Calculated properties

Calculations on interstitial Ni in YAG (Y3Al5O12) (space group Ia-3d) with DFT-r2SCAN (remark: this charge state isn't settled) yield a Bader charge of the Ni atom in charge state +3 of 1.31 e.